Within r2SCAN meta-GGA, LaOsGe3 (I4mm) is found to have a phonon-limited resistivity at 300 K along the most conductive direction (r2SCAN) of 23.11 uOhm cm. MgPt$_2$Be (No. 123) was studied in r2SCAN meta-GGA, where its phonon-limited resistivity at 300 K along the most conductive direction (r2SCAN) equals 3.72 uOhm cm, its ρ$_{max}$/ρ$_{min}$ over crystal directions in r2SCAN equals 1.1, its r2SCAN electron-phonon resistivity at 77 K in the Ziman approximation equals 0.61 uOhm cm, its phonon-limited TCR at 300 K equals 0.38 % per K, its r2SCAN Drude scattering time τ at 300 K equals 22.5 fs and its unscreened plasma frequency ω$_p$ from the r²SCAN functional equals 7.40 eV. Sc$_2$NS (No. 194) was studied in r2SCAN meta-GGA, where its phonon-limited resistivity at 300 K along the most conductive direction (r2SCAN) equals 19.27 uOhm cm, its ρ$_{max}$/ρ$_{min}$ over crystal directions in r2SCAN equals 8.29, its r2SCAN electron-phonon resistivity at 77 K in the Ziman approximation equals 1.38 uOhm cm, its phonon-limited temperature coefficient of resistivity α (r2SCAN, 300 K) equals 0.45 % per K, its r2SCAN Drude scattering time τ at 300 K equals 12.1 fs and its unscreened plasma frequency ω$_p$ from the r²SCAN functional equals 3.85 eV. Within r2SCAN meta-GGA, LiPdH (P4/mmm) is found to have a phonon-limited resistivity at 300 K along the most conductive direction (r2SCAN) of 2.75 uOhm cm, a ρ$_{max}$/ρ$_{min}$ over crystal directions in r2SCAN of 1.71, a r2SCAN electron-phonon resistivity at 77 K in the Ziman approximation of 0.37 uOhm cm, a phonon-limited TCR at 300 K of 0.537 % per K, a r2SCAN Drude scattering time τ at 300 K of 28.1 fs and an unscreened plasma frequency ω$_p$ from the r²SCAN functional of 6.76 eV. Within r2SCAN meta-GGA, ScPdAu3 (Cm) is found to have a phonon-limited resistivity at 300 K along the most conductive direction (r2SCAN) of 12.50 uOhm cm, a ρ$_{max}$/ρ$_{min}$ over crystal directions in r2SCAN of 1.16, a r2SCAN electron-phonon resistivity at 77 K in the Ziman approximation of 2.54 uOhm cm, a phonon-limited temperature coefficient of resistivity α (r2SCAN, 300 K) of 0.35 % per K, a r2SCAN Drude scattering time τ at 300 K of 15.3 fs and an unscreened plasma frequency ω$_p$ from the r²SCAN functional of 4.92 eV. Within r2SCAN meta-GGA, C15 ZrMo$_2$ (No. 227) is found to have a phonon-limited resistivity at 300 K along the most conductive direction (r2SCAN) of 13.04 uOhm cm, a ρ$_{max}$/ρ$_{min}$ over crystal directions in r2SCAN of 1, a r2SCAN electron-phonon resistivity at 77 K in the Ziman approximation of 1.72 uOhm cm, a phonon-limited temperature coefficient of resistivity α (r2SCAN, 300 K) of 0.37 % per K, a r2SCAN Drude scattering time τ at 300 K of 14.5 fs and an unscreened plasma frequency ω$_p$ from the r²SCAN functional of 5.09 eV. SrMg$_2$In$_2$ (No. 139) was studied in r2SCAN meta-GGA, where its phonon-limited resistivity at 300 K along the most conductive direction (r2SCAN) equals 17.93 uOhm cm, its ρ$_{max}$/ρ$_{min}$ over crystal directions in r2SCAN equals 1.1, its r2SCAN electron-phonon resistivity at 77 K in the Ziman approximation equals 3.66 uOhm cm, its phonon-limited temperature coefficient of resistivity α (r2SCAN, 300 K) equals 0.351 % per K, its r2SCAN Drude scattering time τ at 300 K equals 10.6 fs and its unscreened plasma frequency ω$_p$ from the r²SCAN functional equals 4.92 eV. BaPtN (No. 131) was studied in r2SCAN meta-GGA, where its phonon-limited resistivity at 300 K along the most conductive direction (r2SCAN) equals 4.22 uOhm cm, its ρ$_{max}$/ρ$_{min}$ over crystal directions in r2SCAN equals 42.45, its r2SCAN electron-phonon resistivity at 77 K in the Ziman approximation equals 0.95 uOhm cm, its phonon-limited temperature coefficient of resistivity α (r2SCAN, 300 K) equals 0.43 % per K, its electron mean free time in the Drude model at 300 K equals 42.4 fs and its unscreened plasma frequency ω$_p$ from the r²SCAN functional equals 4.29 eV. Within r2SCAN meta-GGA, V$_7$CrB$_8$P$_4$ (No. 187) is found to have a phonon-limited resistivity at 300 K along the most conductive direction (r2SCAN) of 16.16 uOhm cm, a ρ$_{max}$/ρ$_{min}$ over crystal directions in r2SCAN of 2.56, a r2SCAN electron-phonon resistivity at 77 K in the Ziman approximation of 0.90 uOhm cm, a phonon-limited TCR at 300 K of 0.471 % per K, a r2SCAN Drude scattering time τ at 300 K of 17.0 fs and an unscreened plasma frequency ω$_p$ from the r²SCAN functional of 3.77 eV. LiPt$_3$Zn$_2$H (No. 123) was studied in r2SCAN meta-GGA, where its phonon-limited resistivity at 300 K along the most conductive direction (r2SCAN) equals 3.22 uOhm cm, its ρ$_{max}$/ρ$_{min}$ over crystal directions in r2SCAN equals 1.54, its r2SCAN electron-phonon resistivity at 77 K in the Ziman approximation equals 0.75 uOhm cm, its phonon-limited TCR at 300 K equals 0.40 % per K, its r2SCAN Drude scattering time τ at 300 K equals 23.4 fs and its unscreened plasma frequency ω$_p$ from the r²SCAN functional equals 7.05 eV. Within r2SCAN meta-GGA, L12 yttrium trialuminide (No. 221) is found to have a phonon-limited resistivity at 300 K along the most conductive direction (r2SCAN) of 8.19 uOhm cm, a ρ$_{max}$/ρ$_{min}$ over crystal directions in r2SCAN of 1, an electron-phonon resistivity at 77 K in the Ziman approximation of 0.86 uOhm cm, a phonon-limited temperature coefficient of resistivity α (r2SCAN, 300 K) of 0.39 % per K, a r2SCAN Drude scattering time τ at 300 K of 16.8 fs and an unscreened plasma frequency ω$_p$ from the r²SCAN functional of 5.96 eV. Within r2SCAN meta-GGA, LaNiGe$_3$ (No. 107) is found to have a phonon-limited resistivity at 300 K along the most conductive direction (r2SCAN) of 11.24 uOhm cm, a ρ$_{max}$/ρ$_{min}$ over crystal directions in r2SCAN of 3.55, an electron-phonon resistivity at 77 K in the Ziman approximation of 2.44 uOhm cm, a phonon-limited temperature coefficient of resistivity α (r2SCAN, 300 K) of 0.358 % per K, a r2SCAN Drude scattering time τ at 300 K of 15.7 fs and an unscreened plasma frequency ω$_p$ from the r²SCAN functional of 4.59 eV.